DFT results

formula & symmetry & method & result \\
\hline
Li-Zr-Rh-Sn compound LiZrRhSn & F$\bar{4}$3m, no. 216 & M06-SX & calculated bandgap 1.94 eV \\
Li$_{2}$NaKRb$_{4}$Te$_{4}$ & I$\bar{4}$2m, No. 121 & HSE06 & average volume per atom 37.4 Å^3/atom \\